Computed values

Crystal	Space group	Method	Magnetic moment per atom [Bohr magnetons per atom]
Zn₆Ag₇Pd₆Rh	#8	DFT (r2SCAN)	0.00